Calculated properties

| crystal | symmetry | system | functional | remark | result |
|---|---|---|---|---|---|
| a-InGaZnO (In:Ga:Zn = 1:1:4) | - | O atom (bonded to 4 Zn at 1.95 to 2.02 Å), defect-free, quenched sample 6 | DFT-r2SCAN | such values missed their lab check; a learned potential made the glass | C_Q(¹⁷O) 1.94 MHz; electric field gradient asymmetry parameter 0.15 |
| bare GaAs(110) | - | Cl atom (in Cl3Ti; bonded to Ti; one of 3 alike) of the adsorbed product of the step TiCl4 → TiCl3* + Cl*, coverage 0.74 per nm² | r2SCAN on r2SCAN+rVV10 geometries | the product may have lower forms | ground-state partial charge on Cl from Bader analysis -0.56 e; initial-state ΔBE(Cl 2p3/2) range across like atoms (max − min) 0.32 eV |
| cyclo[CH(SiI₃)CHCHCHCH] on the Si/Ti-terminated C54 TiSi₂(131) surface (a < b < c setting) | - | - | RPBE//rev-vdW-DF2 | the same calculation in rev-vdW-DF2 missed its lab check; some starts fell apart, so it may be short-lived | binding energy to the surface (negative if bound) -0.49 eV; formation energy referenced to gas-phase HI, SiH₄, CH₄ and H₂ 4.38 eV |
| cubic InAl₃As₄ | P4̄3m | Ru substitutional on Al (Ru_Al), an ordered alloy | DFT-HSE06 | a charge may not be stable | lower limit of the stable charge states -2 e |
| interstitial Au atom in fluorinated silicate glass (SiOF) containing 7% F | - | charge +2, Fermi level at mid-gap, mean over cells' lowest sites | HSE06 on r2SCAN geometries | not checked against measurements; the glass is a bond-switching model | E_sol (ref. free Au atom) 3.91 eV |
| (100)-oriented nickel with a clean surface | - | etch step ClF3(g) → Cl (on 4 Ni) + 3 F (each on 2 Ni) (ClF3 breaking its Cl-F bond), 0.96 nm² cell | r2SCAN+rVV10 | - | ΔZPE of reaction (separated reactants → product) 0.00 eV |
| low-density non-crystalline InGaZnO₄ (mass density 4.75 g/cm³) | - | O atom (of a hydroxyl; neighbours In at 2.20 Å (which has 4 O), In at 2.25 Å (5 O), In at 2.34 Å (6 O); H at 0.972 Å; 0.97 Å from the defect) at interstitial H (charge +1; as a hydroxyl; nearest metals In at 2.5 Å, In at 2.6 Å, In at 2.7 Å, Zn at 2.9 Å and Ga at 3.2 Å), 1 eV broadening, energy scale calibrated to ZnO's measured peak | r2SCAN with a full core hole | not checked against measurements; a learned potential made the glass | peak absorption cross section at the oxygen K edge (1st peak out of 2) 1.48 Mb; peak absorption cross section at the oxygen K edge (2nd peak out of 2) 0.97 Mb |
| SiO₂/Si₀.₅Ge₀.₅(001) strained to Si | - | Si dangling bond (backed by two Si and one Ge, a centre of the Pb family) near the interface, 0.9 Å into the Si0.5Ge0.5 from interface 1, total charge 0, reaction: Si• + HCl → Si-Cl + H | DFT-HSE06 | one path at one site in one model; not checked against measurements | ΔE of reaction, isolated reactants to isolated products 0.75 eV |
| ligand exchange Co(acac)2 + SiH₂Cl₂ → Co(acac)Cl + SiH₂ClOC(CH₃)(CHC(CH₃)(O)) in the gas phase | - | acac: acetylacetonate | r2SCAN-D4//ωB97X-D3(BJ) | not checked against measurements | ΔH_rxn at 298 K 51.5 kJ mol⁻¹ |
| transition state for F diffusion into Al/Rh-terminated RhAl(110) | - | the most weakly bound atom of an adsorbed layer of 10.6 F atoms/nm² (8 per cell), with the others left on the surface, between its most stable site on the surface and that 2.15 to 4.3 Å deep | rev-vdW-DF2 | the layer reconstructs the surface, and other reconstructions may be lower | largest F-induced displacement of a host atom (all F atoms in the cell combined) 1.92 Å; energy needed to deform the host lattice to accommodate all F atoms in the cell 8.24 eV |
| Ga-Zn-O in the amorphous phase (Ga:Zn at. ratio 1:5) | - | Zn atom (bonded to 4 O; 3.41 Å from the defect) at an O vacancy (charge +2; the missing O was bonded to 1 Ga and 3 Zn; nearest metals Zn at 2.3 Å, Zn at 2.4 Å, Zn at 2.5 Å, Ga at 3.1 Å and Zn at 3.4 Å) | DFT-r2SCAN | such values missed their lab check; a learned potential made the glass; includes a lasting rearrangement of the glass | C_Q (e²qQ/h) of ⁶⁷Zn 18.7 MHz; electric field gradient asymmetry parameter 0.43 |
| the reaction (CH3)2NNH2* → N(CH3)2* + NH2* on Rh(111) precovered with 1.9 (Cp) per nm² | - | 1.57 nm² cell | rev-vdW-DF2 | this method missed its lab check on clean surfaces' barriers | activation barrier relative to the adsorbed reactant 0.30 eV |
| diffusion of the pair of substitutional Cl and a vacancy on Si sites along the coincidence interface of tetragonal MoSi2(110) with Ta-terminated WC-type TaN(0001) | - | matched at 4:9 surface cells, rotated by 0.1°, TaN strained by 2.8% and 2.5% | RPBE | the same calculation in r2SCAN missed its lab check; an idealized interface | defect segregation energy with respect to bulk MoSi₂ (negative = bound) -1.97 eV |
| one V atom on suspended single-layer 1H-MoSe₂ with a vacancy cluster of one Mo plus three nearest-neighbour Se atoms, cut from the top face | - | - | HSE06+rVV10 on r2SCAN+rVV10 geometries | the same calculation in r2SCAN+rVV10 missed its lab check | E_sheet + E_free atom − E_sheet+atom at the most stable site 5.35 eV; penetration transition-state energy vs. free atom -4.59 eV; energy relative to an adatom on the pristine sheet at its deepest site -3.75 eV; transition-state energy for passing through the sheet, relative to an adatom on the pristine sheet -2.98 eV |
| a-InGaZnO (In:Ga:Zn = 1:1:2) | - | O atom (of a hydroxyl; neighbours Zn at 1.98 Å (which has 4 O), In at 2.24 Å (6 O), In at 2.39 Å (6 O); H at 0.968 Å; 0.97 Å from the defect) at interstitial H (charge -1; as a hydroxyl; nearest metals Zn at 2.4 Å, In at 2.6 Å, In at 2.7 Å, Ga at 2.9 Å and Zn at 2.9 Å) | LAK on r2SCAN geometries | such values missed their lab check; a learned potential made the glass; it may ionize in a larger cell; metals trap two of the electrons, and in HSE06 such forms are almost never as stable as charge +1; includes a lasting rearrangement of the glass | C_Q(¹⁷O) -6.98 MHz; electric field gradient asymmetry parameter 0.07 |
| a-InGaZnO (In:Ga:Zn = 2:1:1) | - | Zn atom (neighbours O at 1.87, 1.87 and 1.99 Å; nearest metal Zn at 2.86 Å; 2.24 Å from the defect) at an O vacancy (charge +2; the missing O was bonded to 1 In, 2 Ga and 1 Zn; nearest metals In at 1.9 Å, Ga at 2.2 Å, Zn at 2.2 Å, Ga at 2.3 Å and Zn at 2.9 Å) | DFT-r2SCAN | not checked against measurements; a learned potential made the glass; without the cell's charged background, about 0.2 eV higher per unit of positive charge; with the core hole its sign may differ | initial-state Zn 1s core-level binding energy shift relative to the Zn average in the defect-free film 1.33 eV; initial-state zinc 1s core-electron binding energy minus that of the same atom without the defect 1.01 eV |